DFT results

With r2SCAN, we obtain for near-interface V_N, Si3N4 on the polar faces of GaN (6.0 Å into the GaN from interface 2, the N face, (000-1), of GaN against Si3N4, total charge +1, reaction: the N vacancy + H2 → 2 H on its cations) (remark: one path at one site in one model; the H2 is bound to the site; a doubtful saddle; no saddle lies above both ends; only H's modes are counted; not checked against measurements) a zero-point energy correction to the forward activation energy, with hydrogen of 0.000 eV, a ZPE correction to Ea,fwd with D in place of H of 0.000 eV, a zero-point shift of the backward barrier, protium of 0.031 eV, a ZPE correction to the reverse activation energy (D) of 0.022 eV, a zero-point energy of the products minus that of the reactants, with hydrogen of -0.031 eV and a zero-point vibrational energy (ZPVE) correction to the energy of reaction, deuterium case of -0.022 eV.

With r2SCAN, we obtain for Si_db (back-bonded to two Si and one Ge) in the vicinity of the interface of a nitrided SiO2 film on Si0.75Ge0.25(110) pseudomorphic to Si (0.6 Å into the Si0.75Ge0.25 from interface 1, total charge 0, reaction: Si• + H2 → Si-H + H) (remark: one path at one site in one model; the released atom ends up bonded, not free; only H's modes are counted; the same calculation in HSE06 missed its lab check) a zero-point energy correction to the forward activation energy, with hydrogen of -0.151 eV, a ZPE correction to Ea,fwd with D in place of H of -0.107 eV, a zero-point shift of the backward barrier, protium of -0.167 eV, a ZPE correction to the reverse activation energy (D) of -0.118 eV, a zero-point energy of the products minus that of the reactants, with hydrogen of 0.016 eV and a zero-point vibrational energy (ZPVE) correction to the energy of reaction, deuterium case of 0.011 eV.

Calculations on a Ga dangling bond (backed by two As and one O) near the interface of Al2O3 on cation-terminated In0.5Ga0.5As(001) (0.5 Å into the In0.5Ga0.5As from interface 1, the upper cation-terminated (001) face of In0.5Ga0.5As against Al2O3, total charge 0, reaction: Ga-H → bare Ga + H in a nearby bond) with r2SCAN (remark: one path at one site in one model; the bonds that change differ from those named; the products have a lower arrangement; only H's modes are counted; not checked against measurements) yield a zero-point energy correction to the forward activation energy, with hydrogen of -0.056 eV, a ZPE correction to Ea,fwd with D in place of H of -0.040 eV, a zero-point shift of the backward barrier, protium of -0.049 eV, a ZPE correction to the reverse activation energy (D) of -0.034 eV, a zero-point energy of the products minus that of the reactants, with hydrogen of -0.008 eV and a zero-point vibrational energy (ZPVE) correction to the energy of reaction, deuterium case of -0.005 eV.

Calculations on near-interfacial V_O in an amorphous HfO2/InGaZn4O7 bilayer, both layers amorphous (2.9 Å into the amorphous InGaZn4O7 from interface 2, total charge 0, reaction: the O vacancy + H2 → 2 H on its cations) with r2SCAN (remark: one path at one site in one model; the reactants have a lower arrangement; only H's modes are counted; not checked against measurements) yield a zero-point energy correction to the forward activation energy, with hydrogen of -0.114 eV, a ZPE correction to Ea,fwd with D in place of H of -0.081 eV, a zero-point shift of the backward barrier, protium of -0.067 eV, a ZPE correction to the reverse activation energy (D) of -0.047 eV, a zero-point energy of the products minus that of the reactants, with hydrogen of -0.047 eV and a zero-point vibrational energy (ZPVE) correction to the energy of reaction, deuterium case of -0.033 eV.

With r2SCAN, we obtain for host O atom near the interface of a-SiO2 on a-InGaZnO4 (0.3 Å into the amorphous SiO2 from interface 1, total charge +1, reaction: O-H → H on another O, sought towards the channel's middle) (remark: one path at one site in one model; only H's modes are counted, with one too many at the saddle; not checked against measurements) a zero-point energy correction to the forward activation energy, with hydrogen of -0.013 eV, a ZPE correction to Ea,fwd with D in place of H of -0.009 eV, a zero-point shift of the backward barrier, protium of -0.012 eV, a ZPE correction to the reverse activation energy (D) of -0.008 eV, a zero-point energy of the products minus that of the reactants, with hydrogen of -0.001 eV and a zero-point vibrational energy (ZPVE) correction to the energy of reaction, deuterium case of -0.001 eV.

Calculations on an N vacancy near the interface of SiO2 on the polar faces of GaN (1.3 Å into the GaN from interface 1, the Ga face, (0001), of GaN against SiO2, total charge +1, reaction: the N vacancy + H2 → 2 H on its cations) with r2SCAN (remark: one path at one site in one model; only H's modes are counted; not checked against measurements) yield a zero-point energy correction to the forward activation energy, with hydrogen of -0.021 eV, a ZPE correction to Ea,fwd with D in place of H of -0.015 eV, a zero-point shift of the backward barrier, protium of 0.003 eV, a ZPE correction to the reverse activation energy (D) of 0.002 eV, a zero-point energy of the products minus that of the reactants, with hydrogen of -0.023 eV and a zero-point vibrational energy (ZPVE) correction to the energy of reaction, deuterium case of -0.017 eV.

With r2SCAN, we obtain for a Si_3≡C• defect near the interface of SiO2 on the polar faces of 4H-SiC (0.8 Å into the 4H-SiC from interface 2, the C face, (000-1), of 4H-SiC against SiO2, total charge 0, reaction: C• + HF → C-F + H) (remark: one path at one site in one model; only H's modes are counted; not checked against measurements) a zero-point energy correction to the forward activation energy, with hydrogen of -0.229 eV, a ZPE correction to Ea,fwd with D in place of H of -0.162 eV, a zero-point shift of the backward barrier, protium of 0.014 eV, a ZPE correction to the reverse activation energy (D) of 0.010 eV, a zero-point energy of the products minus that of the reactants, with hydrogen of -0.242 eV and a zero-point vibrational energy (ZPVE) correction to the energy of reaction, deuterium case of -0.171 eV.

With r2SCAN, we obtain for a trivalent silicon defect (neighbors: 2 Ge + 1 O) near the interface of Si-lattice-matched strained Si0.75Ge0.25(001) with a HfO2-on-SiO2 dielectric (0.4 Å into the Si0.75Ge0.25 from interface 4, the lower (001) face of Si0.75Ge0.25 against SiO2, total charge 0, reaction: Si• + H2O → Si-OH + H) (remark: one path at one site in one model; the released atom ends up bonded, not free; only H's modes are counted; not checked against measurements) a zero-point energy correction to the forward activation energy, with hydrogen of -0.224 eV, a ZPE correction to Ea,fwd with D in place of H of -0.158 eV, a zero-point shift of the backward barrier, protium of -0.082 eV, a ZPE correction to the reverse activation energy (D) of -0.058 eV, a zero-point energy of the products minus that of the reactants, with hydrogen of -0.142 eV and a zero-point vibrational energy (ZPVE) correction to the energy of reaction, deuterium case of -0.100 eV.

With r2SCAN, we obtain for near-interfacial V_O in an amorphous HfO2/InGa3Zn2O8 bilayer, both layers amorphous (2.6 Å into the amorphous InGa3Zn2O8 from interface 2, total charge +1, reaction: H in the O vacancy → the vacancy + H on a nearby anion) (remark: one path at one site in one model; the products have a lower arrangement; only H's modes are counted; not checked against measurements) a zero-point energy correction to the forward activation energy, with hydrogen of -0.041 eV, a ZPE correction to Ea,fwd with D in place of H of -0.029 eV, a zero-point shift of the backward barrier, protium of -0.178 eV, a ZPE correction to the reverse activation energy (D) of -0.126 eV, a zero-point energy of the products minus that of the reactants, with hydrogen of 0.138 eV and a zero-point vibrational energy (ZPVE) correction to the energy of reaction, deuterium case of 0.097 eV.

With r2SCAN, we obtain for dangling bond on a silicon atom with two Si and one O nearest neighbors, in the vicinity of the HfSiO4/Si(001) interface (0.6 Å into the Si from interface 2, the lower (001) face of Si against HfSiO4, total charge +1, reaction: Si-H + H in a bond of the channel → bare Si + H2) (remark: one path at one site in one model; only H's modes are counted; the same calculation in HSE06 missed its lab check) a zero-point energy correction to the forward activation energy, with hydrogen of -0.136 eV, a ZPE correction to Ea,fwd with D in place of H of -0.096 eV, a zero-point shift of the backward barrier, protium of -0.100 eV, a ZPE correction to the reverse activation energy (D) of -0.071 eV, a zero-point energy of the products minus that of the reactants, with hydrogen of -0.035 eV and a zero-point vibrational energy (ZPVE) correction to the energy of reaction, deuterium case of -0.025 eV.

Calculations on an N dangling-bond defect (two Si back bonds) near the nitrogen-incorporated SiO2/Si(001) interface (1.9 Å into the amorphous SiO2 from interface 2, total charge +1, reaction: N-H → bare N + H in a nearby bond) with r2SCAN (remark: one path at one site in one model; a carrier stays in the bands, so the reacting atoms have another charge; only H's modes are counted; not checked against measurements) yield a zero-point energy correction to the forward activation energy, with hydrogen of -0.185 eV, a ZPE correction to Ea,fwd with D in place of H of -0.131 eV, a zero-point shift of the backward barrier, protium of -0.100 eV, a ZPE correction to the reverse activation energy (D) of -0.070 eV, a zero-point energy of the products minus that of the reactants, with hydrogen of -0.086 eV and a zero-point vibrational energy (ZPVE) correction to the energy of reaction, deuterium case of -0.060 eV.

With r2SCAN, we obtain for host O atom near the interface of a-Al2O3 on a-InGaZn4O7 (0.2 Å into the amorphous Al2O3 from interface 1, total charge +1, reaction: O-H → H on another O, sought towards the channel's middle) (remark: one path at one site in one model; the reactants have a lower arrangement; only H's modes are counted; not checked against measurements) a zero-point energy correction to the forward activation energy, with hydrogen of -0.148 eV, a ZPE correction to Ea,fwd with D in place of H of -0.104 eV, a zero-point shift of the backward barrier, protium of -0.144 eV, a ZPE correction to the reverse activation energy (D) of -0.102 eV, a zero-point energy of the products minus that of the reactants, with hydrogen of -0.003 eV and a zero-point vibrational energy (ZPVE) correction to the energy of reaction, deuterium case of -0.002 eV.

Calculations on an O vacancy near the interface of amorphous HfO2 on single-layer WS2 (1.1 Å into the amorphous HfO2 from interface 1, total charge +2, reaction: H in the O vacancy + H on a nearby anion → the vacancy + H2) with r2SCAN+rVV10 (remark: one path at one site in one model; may include a change elsewhere in the stack; the reactants have a lower arrangement; only H's modes are counted; not checked against measurements) yield a zero-point energy correction to the forward activation energy, with hydrogen of -0.125 eV, a ZPE correction to Ea,fwd with D in place of H of -0.089 eV, a zero-point shift of the backward barrier, protium of -0.066 eV, a ZPE correction to the reverse activation energy (D) of -0.046 eV, a zero-point energy of the products minus that of the reactants, with hydrogen of -0.060 eV and a zero-point vibrational energy (ZPVE) correction to the energy of reaction, deuterium case of -0.042 eV.

With r2SCAN, we obtain for near-interfacial V_O in an amorphous HfO2/Al2O3 bilayer, both layers amorphous (0.9 Å into the amorphous HfO2 from interface 1, total charge 0, reaction: among the atoms of the O vacancy + H2, a step that breaks Hf-H, Hf-H and Al-H and forms Hf-H, Hf-H and Al-H) (remark: one path at one site in one model; a more direct path may be much lower; only H's modes are counted; not checked against measurements) a zero-point energy correction to the forward activation energy, with hydrogen of 0.034 eV, a ZPE correction to Ea,fwd with D in place of H of 0.024 eV, a zero-point shift of the backward barrier, protium of 0.034 eV, a ZPE correction to the reverse activation energy (D) of 0.024 eV, a zero-point energy of the products minus that of the reactants, with hydrogen of 0.000 eV and a zero-point vibrational energy (ZPVE) correction to the energy of reaction, deuterium case of 0.000 eV.

Calculations on an N dangling bond (backed by two Si) near the interface of Si4O5N2 on Si(001) (4.6 Å into the amorphous Si4O5N2 from interface 2, total charge +1, reaction: N-H + H on an anion → bare N + H2) with r2SCAN (remark: one path at one site in one model; only H's modes are counted; not checked against measurements) yield a zero-point energy correction to the forward activation energy, with hydrogen of -0.325 eV, a ZPE correction to Ea,fwd with D in place of H of -0.230 eV, a zero-point shift of the backward barrier, protium of -0.038 eV, a ZPE correction to the reverse activation energy (D) of -0.027 eV, a zero-point energy of the products minus that of the reactants, with hydrogen of -0.287 eV and a zero-point vibrational energy (ZPVE) correction to the energy of reaction, deuterium case of -0.203 eV.

With r2SCAN, we obtain for a regular Al-O bond near the interface of amorphous Al2O3 on cubic bixbyite (Ia3̄) In2O3(001) (2.0 Å into the amorphous Al2O3 from interface 2, total charge 0, reaction: Al-O + H2 → Al-H + H-O) (remark: one path at one site in one model; may include a change elsewhere in the stack; an end point may not be fully relaxed; the path dips below its start; only H's modes are counted, with one too many at the saddle; not checked against measurements) a zero-point energy correction to the forward activation energy, with hydrogen of -0.077 eV, a ZPE correction to Ea,fwd with D in place of H of -0.054 eV, a zero-point shift of the backward barrier, protium of -0.104 eV, a ZPE correction to the reverse activation energy (D) of -0.074 eV, a zero-point energy of the products minus that of the reactants, with hydrogen of 0.028 eV and a zero-point vibrational energy (ZPVE) correction to the energy of reaction, deuterium case of 0.020 eV.

Calculations on a regular In-O bond near the interface of amorphous HfO2 on amorphous In3GaZn2O8 (2.3 Å into the amorphous In3GaZn2O8 from interface 1, total charge 0, reaction: In-O + H2 → In-H + H-O) with r2SCAN (remark: one path at one site in one model; the bonds that change differ from those named; only H's modes are counted; not checked against measurements) yield a zero-point energy correction to the forward activation energy, with hydrogen of -0.028 eV, a ZPE correction to Ea,fwd with D in place of H of -0.020 eV, a zero-point shift of the backward barrier, protium of -0.110 eV, a ZPE correction to the reverse activation energy (D) of -0.078 eV, a zero-point energy of the products minus that of the reactants, with hydrogen of 0.082 eV and a zero-point vibrational energy (ZPVE) correction to the energy of reaction, deuterium case of 0.058 eV.